First-principles data

At the HSE06-D3(BJ)//r²SCAN+rVV10 level, pentakis(dimethylamido)tantalum adsorbed on amorphous HfO₂ with 6.7 OH per 100 Å² of surface (1.19 nm² supercell) (remark: not checked against measurements; a lower, reacted state exists; one patch of a glass that a learned potential made) shows a molecular E_ads, negative for exothermic adsorption of -1.42 eV.

According to rev-vdW-DF2//r²SCAN+rVV10, MoO2Cl2 adsorbed on a full inhibitor layer of butyltrihydroxysilane (bound by Si(nBu)(OH)3 → SiC4H11O3* + ½ H2; 5.6 per nm²) on bare TiN(100) (1.78 nm² cell) (remark: not checked against measurements) has a molecular E_ads, negative for exothermic adsorption of -0.32 eV.

At the optB88-vdW//r²SCAN+rVV10 level, p-toluidine adsorbed on NH₂/NH-terminated amorphous Si₃N₄ (4.3 NH₂/nm², 4.3 NH/nm²) (1.16 nm² supercell) (remark: not checked against measurements; one patch of a glass that a learned potential made; the slab has a lower form) shows a molecular E_ads, negative for exothermic adsorption of -0.99 eV.

At the r²SCAN+rVV10 level, PH3 adsorbed on amorphous SiO₂ with 4.1 OH per 100 Å² of surface (1.45 nm² supercell) (remark: not checked against measurements; one patch of a glass that a learned potential made; the slab has a lower form) shows a molecular E_ads, negative for exothermic adsorption of -0.48 eV.

According to r²SCAN+rVV10, H2 adsorbed on a full inhibitor layer of acetylacetone (enol) (bound by Hacac → C5H7O2* + ½ H2; 3.3 per nm²) on Mo(110) (clean surface) (1.54 nm² supercell) (remark: this method missed its lab check on layers' densities and losses) has a molecular E_ads, negative for exothermic adsorption of -0.05 eV.

At the HSE06-D3(BJ)//r²SCAN+rVV10 level, bis(ethylcyclopentadienyl)ruthenium adsorbed on a full inhibitor layer of trimethoxy(propyl)silane (bound by Si(nPr)(OMe)3 + H* → SiC5H13O2* + CH4O; 2.0 per nm²), less one molecule per cell, on amorphous TiO₂ with 4.1 OH per 100 Å² of surface (1.46 nm² supercell) (remark: not checked against measurements; one patch of a glass that a learned potential made) shows a molecular E_ads, negative for exothermic adsorption of -1.10 eV.

At the r²SCAN+rVV10 level, RuO4 adsorbed on Cu2O(100) with 5.6 bridging OH per nm² (a model of copper's native oxide) (1.43 nm² cell) (remark: not checked against measurements; an electron probably moves on adsorption) shows a molecular E_ads, negative for exothermic adsorption of -2.33 eV.

At the optB88-vdW//r²SCAN+rVV10 level, tetrakis(tert-butoxo)hafnium adsorbed on a full inhibitor layer of bis(dimethylamino)dimethylsilane (bound by SiMe2(NMe2)2 → SiC4H12N* + C2H6N*; 1.3 per nm²) on bare W(110) (1.48 nm² cell) (remark: not checked against measurements) shows a molecular E_ads, negative for exothermic adsorption of -1.17 eV.

According to r²SCAN+rVV10, tetrakis(dimethylamido)hafnium adsorbed on a full inhibitor layer of thiophene (bound by thiophene → C4H4S*; 2.5 per nm²), less one molecule per cell, on Ru(0001) (clean surface) (1.57 nm² supercell) (remark: not checked against measurements) has a molecular E_ads, negative for exothermic adsorption of -1.67 eV.

According to HSE06-D3(BJ)//r²SCAN+rVV10, MoO2Br2 adsorbed on a full inhibitor layer of acetylacetone (enol) (bound by Hacac + OH* → C5H7O2* + H2O; 3.6 per nm²), less one molecule per cell, on amorphous Al₂O₃ with 7.2 OH per 100 Å² of surface (1.11 nm² supercell) (remark: not checked against measurements; one patch of a glass that a learned potential made; the slab has a lower form) has a molecular E_ads, negative for exothermic adsorption of -1.25 eV.

At the ωB97M-V//r²SCAN+rVV10 level, HfCl4 adsorbed on a full inhibitor layer of acetic acid (bound by AcOH + OH* → C2H3O2* + H2O; 4.1 per nm²), less one molecule per cell, on Mo native oxide, modeled as a-MoO₃ with 4.1 OH/nm² (1.46 nm² supercell) (remark: not checked against measurements; a better pose may have been missed; a structure isn't fully relaxed; one patch of a glass that a learned potential made; the reference layer relaxed to a lower form) shows a molecular E_ads, negative for exothermic adsorption of -1.17 eV.

According to optB88-vdW//r²SCAN+rVV10, tetrakis(dimethylamido)hafnium adsorbed on amorphous WO3 with 4.1 OH per nm² (a model of tungsten's native oxide) (1.46 nm² cell) (remark: not checked against measurements; one patch of a glass that a learned potential made) has a molecular E_ads, negative for exothermic adsorption of -2.04 eV.

According to RPBE//r²SCAN+rVV10, triethylaluminium adsorbed on bare Cu(111) (0.88 nm² cell) (remark: not checked against measurements; crowded by its periodic images) has a molecular E_ads, negative for exothermic adsorption of 0.66 eV.